Compound  Space group  Case  Theory  Remark  Result
VTiSi<sub>2</sub>  Pmmm  +1.2% shear strain between [100] and [010]  DFT (LDA)  -  average DOS within approximately ±0.2 eV of the Fermi level 0.681 states/eV per atom; average Fermi velocity 3.881 10⁵ m/s; E(ε) − E(0) 1.117 meV atom⁻¹; shear stress τ 2.278 GPa
ditantalum nitride  P-31m  -  DFT-PBE  -  average DOS within approximately ±0.2 eV of the Fermi level 0.351 states/eV per atom
Ni<sub>2</sub>PtCo  C2/m  -  LAK  -  average DOS within approximately ±0.2 eV of the Fermi level 0.799 states/eV per atom; average Fermi velocity 3.468 10⁵ m/s; spin polarisation in the vicinity of the Fermi level -65.00 %; largest single-site spin moment (m<sub>max</sub>) 2.123 μB
Al<sub>4</sub>RhCo<sub>3</sub>  Im-3m  on the lattice of Ru3RhAl4  RPBE  -  average DOS within approximately ±0.2 eV of the Fermi level 0.489 states/eV per atom; spin polarisation in the vicinity of the Fermi level 23.20 %; largest single-site spin moment (m<sub>max</sub>) 0.111 μB
PtAgCu2  R-3m  +1.6% uniaxial strain along [0001]  DFT (r2SCAN)  -  average DOS within approximately ±0.2 eV of the Fermi level 0.349 states/eV per atom
VCa<sub>3</sub>CAs<sub>2</sub>  P-6m2  -  DFT-PBEsol  -  average DOS within approximately ±0.2 eV of the Fermi level 0.559 states/eV per atom; spin polarisation in the vicinity of the Fermi level 22.56 %; largest single-site spin moment (m<sub>max</sub>) 2.173 μB
InGe  I-4m2  on the lattice of PbGe  DFT-PBE  -  average DOS within approximately ±0.2 eV of the Fermi level 0.572 states/eV per atom; average Fermi velocity 9.364 10⁵ m/s
hafnium nitride  P6<sub>3</sub>/mmc  started as NiAs type  DFT-PBEsol  -  average DOS within approximately ±0.2 eV of the Fermi level 0.364 states/eV per atom; average Fermi velocity 5.557 10⁵ m/s; relative energy vs. the P63/mmc polymorph 346.6 meV atom⁻¹
NbTi  I4<sub>1</sub>/amd  -  DFT-PBEsol  -  average DOS within approximately ±0.2 eV of the Fermi level 1.679 states/eV per atom
Ti<sub>2</sub>VHfSi<sub>4</sub>  Pmm2  -  TPSS  -  average DOS within approximately ±0.2 eV of the Fermi level 0.533 states/eV per atom
GeGaSbTe<sub>4</sub>  I-4m2  -  DFT-PBE  doubtful  average DOS within approximately ±0.2 eV of the Fermi level 0.370 states/eV per atom
Sn<sub>2</sub>AuAg<sub>5</sub>  Amm2  -  DFT (r2SCAN)  -  average DOS within approximately ±0.2 eV of the Fermi level 0.253 states/eV per atom
cubic lanthanum dihydride  -  -  TPSS  -  average DOS within approximately ±0.2 eV of the Fermi level 0.305 states/eV per atom; average Fermi velocity 5.318 10⁵ m/s
hcp Ag  P63/mmc  -1.5% biaxial strain in the (0001) plane  SCC-DFTB (tight binding)  -  average DOS within approximately ±0.2 eV of the Fermi level 0.341 states/eV per atom; average Fermi velocity 11.60 10⁵ m/s; E(ε) − E(0) 3.766 meV atom⁻¹; average in-plane stress (tensile positive) -2.240 GPa
zirconium monosulfide  P6<sub>3</sub>/mmc  on the lattice of TiS  DFT (r2SCAN)  -  average DOS within approximately ±0.2 eV of the Fermi level 0.435 states/eV per atom; average Fermi velocity 4.601 10⁵ m/s
NiCuO4  Amm2  -  rev-vdW-DF2  -  average DOS within approximately ±0.2 eV of the Fermi level 0.535 states/eV per atom
Sn2SiC  R3m  at 4 GPa  rev-vdW-DF2  -  average DOS within approximately ±0.2 eV of the Fermi level 0.369 states/eV per atom; average Fermi velocity 7.619 10⁵ m/s
NbZrSr<sub>2</sub>O<sub>6</sub>  P4/mmm  -  DFT-PBEsol  -  average DOS within approximately ±0.2 eV of the Fermi level 0.205 states/eV per atom
TiCu  P-6m2  -2.4% biaxial strain in the (0001) plane, other dimensions held  DFT (r2SCAN)  -  average DOS within approximately ±0.2 eV of the Fermi level 0.916 states/eV per atom; average Fermi velocity 3.391 10⁵ m/s
TiZrTaS<sub>6</sub>  -  ultrathin sheet  DFT (r2SCAN)  -  average DOS within approximately ±0.2 eV of the Fermi level 0.439 states/eV per atom
Ag<sub>3</sub>Sb  Pmmn  +1% biaxial strain in the (010) plane  DFT-PBE  -  average DOS within approximately ±0.2 eV of the Fermi level 0.248 states/eV per atom; E(ε) − E(0) 1.140 meV atom⁻¹; average in-plane stress (tensile positive) 0.942 GPa
D022 TiAl3  I4/mmm  -  LDA (VWN)  -  average DOS within approximately ±0.2 eV of the Fermi level 0.442 states/eV per atom; average Fermi velocity 4.533 10⁵ m/s
MnCrSb<sub>2</sub>  P-3m1  -  AM05  -  average DOS within approximately ±0.2 eV of the Fermi level 0.618 states/eV per atom; average Fermi velocity 4.191 10⁵ m/s; spin polarisation in the vicinity of the Fermi level 6.79 %; largest single-site spin moment (m<sub>max</sub>) 3.028 μB
W7Mo  C2/m  +2.4% biaxial strain in the (001) plane, other dimensions held  DFT-PBEsol  -  average DOS within approximately ±0.2 eV of the Fermi level 0.503 states/eV per atom; E(ε) − E(0) 39.15 meV atom⁻¹; average in-plane stress (tensile positive) 15.73 GPa
InBi<sub>2</sub>N<sub>3</sub>  I4/mmm  -  DFT-PBE  doubtful  average DOS within approximately ±0.2 eV of the Fermi level 0.047 states/eV per atom
Ti2CoCu  P4/mmm  +1% biaxial strain in the (100) plane  DFT-PBEsol  -  average DOS within approximately ±0.2 eV of the Fermi level 1.257 states/eV per atom; average Fermi velocity 2.379 10⁵ m/s; spin polarisation in the vicinity of the Fermi level 2.14 %; largest single-site spin moment (m<sub>max</sub>) 0.402 μB; E(ε) − E(0) 0.654 meV atom⁻¹; average in-plane stress (tensile positive) 0.972 GPa
TiNbMo4  P2/m  at 3 GPa  DFT-PBE  -  average DOS within approximately ±0.2 eV of the Fermi level 0.758 states/eV per atom
ordered Sn<sub>2.5</sub>Ge<sub>0.5</sub>C<sub>2</sub>  R3m  at 20 GPa  rev-vdW-DF2  -  average DOS within approximately ±0.2 eV of the Fermi level 0.177 states/eV per atom
Mo2AlB2  Cmmm  on the lattice of Mn2AlB2  DFT-PBE  -  average DOS within approximately ±0.2 eV of the Fermi level 0.300 states/eV per atom
ordered Ta<sub>0.8</sub>Nb<sub>0.2</sub>N  Amm2  -3% biaxial strain in the (001) plane, other dimensions held  DFT-PBE  doubtful  average DOS within approximately ±0.2 eV of the Fermi level 0.051 states/eV per atom
Sc2AuSn  F-43m  -  DFT-PBEsol  -  average DOS within approximately ±0.2 eV of the Fermi level 1.954 states/eV per atom; average Fermi velocity 1.387 10⁵ m/s
TiMoN2  P-6m2  +2% biaxial strain in the (0001) plane, other dimensions held  DFT-PBEsol  -  average DOS within approximately ±0.2 eV of the Fermi level 0.374 states/eV per atom; average Fermi velocity 1.973 10⁵ m/s; E(ε) − E(0) 18.61 meV atom⁻¹; average in-plane stress (tensile positive) 14.85 GPa